* Cl⁻ + SiFCl⁺ ion-pair channel of gas-phase SiFCl2 under electron impact: CCSD(T)//ωB97X-D3(BJ) (remark: not checked against measurements) thermodynamic threshold energy at 0 K 9.29 eV
* the gas-phase ion-pair formation e⁻ + AcOEt → CH3CHOC(O)CH3⁺ + H⁻ + e⁻, parent molecule: ethyl acetate: CCSD(T)//ωB97X-D3(BJ) (remark: not checked against measurements) thermodynamic threshold energy at 0 K 10.06 eV